DFT results

compound	symmetry	functional	remark	calculated Eg (direct) [eV]
NaPrF₄ (sodium praseodymium fluoride)	#1	HSE06	4f levels left out	9.59